DFT results

| Compound | Symmetry | System | Method | Remark | Result |
|---|---|---|---|---|---|
| hafnon (HfSiO4) | - | substitutional Mo on the Si site (Mo_Si), μi = μi(pure element) for every species | DFT-HSE06 | a hybrid suits this metal reservoir poorly; not checked against measurements | E_form at the VBM (q = -3) 23.76 eV; E_form at the VBM (q = -4) 30.25 eV |
| 3C-SiC | - | substitutional Cd on the C site (Cd_C), best-case growth conditions for incorporation, μ_Cd = 0 eV and μ_C = -0.59 eV with the elemental standard states as zero | r²SCAN with HSE06 band edges | a lower state may be missing; not converged with the cell's size; not checked against measurements | E_form at the VBM (q = +2) 5.77 eV; E_form at the VBM (q = +1) 7.17 eV |
| beta-Si3N4 | - | substitutional Sr on the Si site (Sr_Si), best-case growth conditions for incorporation, μ_Sr = -2.23 eV and μ_Si = -1.6 eV with the elemental standard states as zero | r²SCAN with HSE06 band edges | not converged with the cell's size; not checked against measurements | E_form at the VBM (q = -2) 10.98 eV; E_form (EF at midgap) 5.21 eV |
| ferroelectric orthorhombic HfO2 | - | substitutional Mg on the Hf site (Mg_Hf), best-case growth conditions for incorporation, μ_Mg = -4.85 eV and μ_Hf = -9.15 eV with the elemental standard states as zero | r²SCAN with HSE06 band edges | not checked against measurements | E_form at the VBM (q = 0) 3.19 eV; E_form at the VBM (q = -1) 4.51 eV; E_form at the VBM (q = -2) 5.62 eV; E_form (EF at midgap) -0.46 eV |
| zinc-blende Ge0.5Si0.5 | #216 | substitutional Pt on the Ge site (Pt_Ge), best-case growth conditions for incorporation, μ_Pt = -1.38 eV and μ_Ge = 0 eV with the elemental standard states as zero | r²SCAN with HSE06 band edges | the defect may not keep this charge in a larger cell; not checked against measurements | E_form at the VBM (q = +2) 1.72 eV |
| polar orthorhombic ZrO2 | - | substitutional Ge on the Zr site (Ge_Zr), best-case growth conditions for incorporation, μ_Ge = -3.51 eV and μ_Zr = -8.99 eV with the elemental standard states as zero | r²SCAN with HSE06 band edges | not checked against measurements | E_form at the VBM (q = +2) -0.30 eV; E_form at the VBM (q = 0) 1.47 eV; E_form at the VBM (q = -1) 5.53 eV; E_form at the VBM (q = -2) 9.08 eV; E_form (EF at midgap) 1.47 eV |
| ordered Hf0.5Zr0.5O2 | #65 | substitutional As on the Hf site (As_Hf), best-case growth conditions for incorporation, μ_As = -0.76 eV and μ_Hf = -8.21 eV with the elemental standard states as zero | r²SCAN with HSE06 band edges | the host itself is unstable; the chemical potentials are unsure; not checked against measurements | E_form at the VBM (q = +1) -1.49 eV; E_form at the VBM (q = 0) 1.71 eV; E_form at the VBM (q = -1) 3.82 eV; E_form (EF at midgap) 1.16 eV |
| corundum-type Ga2O3 | - | substitutional Gd on the Ga site (Gd_Ga), best-case growth conditions for incorporation, μ_Gd = -4.96 eV and μ_Ga = -0.17 eV with the elemental standard states as zero | r²SCAN with HSE06 band edges | the guest's 4f shell is frozen; not checked against measurements | E_form at the VBM (q = +2) 1.53 eV; E_form at the VBM (q = 0) 2.23 eV; E_form (EF at midgap) 2.23 eV |